isolated neutral B–Ne diatomic system, for the lowest-energy unrestricted determinant found by scalar-relativistic r²SCAN → twice the total spin projection (2S_z) at 0.05 Å 3, twice the total spin projection (2S_z) at 0.07 Å 1, twice the total spin projection (2S_z) at 0.1 Å 1, twice the total spin projection (2S_z) at 0.125 Å 1, twice the total spin projection (2S_z) at 0.15 Å 3, twice the total spin projection (2S_z) at 0.2 Å 3